rhombohedral In₅PAs₂Sb₂ (R3m) ((0001) in-plane biaxial strain of -1%) was studied in PBE, where its E_strained − E_unstrained equals 1.888 meV atom⁻¹ and its mean in-plane stress (negative in compression) equals -0.958 GPa.
Within PET-OMAD-S (machine-learned potential), tetragonal strontium hafnium zirconium oxide (Sr₂HfZrO₆) (P4/mbm) ((001) in-plane biaxial strain of -1.2%) is found to have an E_strained − E_unstrained of 3.623 meV atom⁻¹ and a mean in-plane stress (negative in compression) of -3.636 GPa.
Within PET-OMat-S (machine-learned potential), hexagonal titanium cobalt germanide (TiCoGe) (P-62m) ((11-20) in-plane biaxial strain of +2.4%) is found to have an E_strained − E_unstrained of 12.21 meV atom⁻¹ and a mean in-plane stress (negative in compression) of 5.699 GPa.
Within r2SCAN, zinc telluride (ZnTe) (under uniaxial strain of -1.5% in the [110] direction) is found to have an E_strained − E_unstrained of 1.427 meV atom⁻¹ and a uniaxial stress σ (positive in tension) of -1.074 GPa.
Within RPBE, InGaAl2O6 (R3) (-1% uniaxial strain along [0001]) is found to have an E_strained − E_unstrained of 0.868 meV atom⁻¹ and a uniaxial stress σ (positive in tension) of -2.710 GPa.
Within GFN1-xTB (tight binding), B3 aluminum phosphide (under uniaxial strain of -4.5% in the [110] direction) is found to have an E_strained − E_unstrained of 15.19 meV atom⁻¹ and a uniaxial stress σ (positive in tension) of -5.184 GPa.
Within r2SCAN, rhombohedral tantalum tungsten carbide (Ta₃W₂C₅) (R-3m) (+3% equibiaxial strain in (0001), other strain components zero) is found to have an E_strained − E_unstrained of 46.77 meV atom⁻¹ and a mean in-plane stress (negative in compression) of 21.71 GPa.
wurtzite InN (P63mc) (-1.5% biaxial strain in the (0001) plane) was studied in PBE, where its E_strained − E_unstrained equals 5.459 meV atom⁻¹ and its mean in-plane stress (negative in compression) equals -3.667 GPa.
Within Stillinger-Weber (force field), Cd2Zn2S3Se (P3m1) (+1% biaxial strain in the (0001) plane) is found to have an E_strained − E_unstrained of 2.005 meV atom⁻¹ and a mean in-plane stress (negative in compression) of 1.395 GPa.
Within rigid-ion Morse (force field), cubic strontium zirconium titanium oxide (Sr₂ZrTiO₆) (Fm-3m) (under uniaxial strain of +2% in the [111] direction) is found to have an E_strained − E_unstrained of 3.830 meV atom⁻¹ and a uniaxial stress σ (positive in tension) of 4.671 GPa.
Within PBEsol, B1 lithium chloride ((110) in-plane biaxial strain of +1.5%) is found to have an E_strained − E_unstrained of 1.421 meV atom⁻¹ and a mean in-plane stress (negative in compression) of 1.085 GPa.
Within PET-OMat-S (machine-learned potential), Co2HfSi2 (I4/mmm) (-1.2% biaxial strain in the (001) plane) is found to have an E_strained − E_unstrained of 4.019 meV atom⁻¹ and a mean in-plane stress (negative in compression) of -4.050 GPa.
rhombohedral scandium aluminate (ScAlO₃) (R32) ((10-10) in-plane biaxial strain of -0.75%) was studied in PET-OMAD-S (machine-learned potential), where its E_strained − E_unstrained equals 1.221 meV atom⁻¹ and its mean in-plane stress (negative in compression) equals -2.634 GPa.
Within Vashishta (force field), beta-tridymite silica (P6₃/mmc) ((0001) in-plane biaxial strain of -1.2%) is found to have an E_strained − E_unstrained of 1.340 meV atom⁻¹ and a mean in-plane stress (negative in compression) of -1.015 GPa.
Within SevenNet-0 (machine-learned potential), 4H-SiC (P63mc) (+4.5% biaxial strain in the (0001) plane, other dimensions held) is found to have an E_strained − E_unstrained of 63.63 meV atom⁻¹ and a mean in-plane stress (negative in compression) of 19.96 GPa.
In2GaAl3P6 (Cm) (+1% uniaxial strain along [010]) was studied in PET-OMat-S (machine-learned potential), where its E_strained − E_unstrained equals 0.716 meV atom⁻¹ and its uniaxial stress σ (positive in tension) equals 1.022 GPa.
rock salt strontium telluride (under uniaxial strain of +2.4% in the [001] direction) was studied in SevenNet-0 (machine-learned potential), where its E_strained − E_unstrained equals 3.293 meV atom⁻¹ and its uniaxial stress σ (positive in tension) equals 1.108 GPa.
Pb2ZrTiO6 (Pmm2) (+1% biaxial strain in the (010) plane) was studied in r2SCAN, where its E_strained − E_unstrained equals 1.237 meV atom⁻¹ and its mean in-plane stress (negative in compression) equals 1.826 GPa.
A sheet of CoCrS2Br2 (-1% biaxial strain in its plane) was studied in PET-OMat-S (machine-learned potential), where its E_strained − E_unstrained equals 1.711 meV atom⁻¹ and its mean in-plane stress (σxx + σyy)/2 (negative in compression) equals -1.042 N/m.
Within bond-order (force field), trigonal ordered CdSe₀.₅Te₀.₅ (P3m1) ((0001) in-plane biaxial strain of -1.5%) is found to have an E_strained − E_unstrained of 2.809 meV atom⁻¹ and a mean in-plane stress (negative in compression) of -1.084 GPa.
Within PET-OMAD-S (machine-learned potential), orthorhombic Zr₄CN₃ (Cmmm) (under uniaxial strain of -1% in the [001] direction) is found to have an E_strained − E_unstrained of 1.296 meV atom⁻¹ and a uniaxial stress σ (positive in tension) of -3.356 GPa.
NiFe (Fmmm) (-1% uniaxial strain along [100]) was studied in SevenNet-0 (machine-learned potential), where its E_strained − E_unstrained equals 0.443 meV atom⁻¹ and its uniaxial stress σ (positive in tension) equals -1.318 GPa.
trigonal ordered Sn₀.₀₆₂₅Ge₀.₅₆₂₅Si₀.₃₇₅ (P3m1) (under uniaxial strain of -0.5% in the [0001] direction) was studied in PBE, where its E_strained − E_unstrained equals 0.292 meV atom⁻¹ and its uniaxial stress σ (positive in tension) equals -0.759 GPa.
orthorhombic lithium orthovanadate (Li₃VO₄) (Pmn2₁) ((001) in-plane biaxial strain of +0.75%) was studied in PET-OMat-S+D3(BJ) (machine-learned potential), where its E_strained − E_unstrained equals 0.505 meV atom⁻¹ and its mean in-plane stress (negative in compression) equals 1.008 GPa.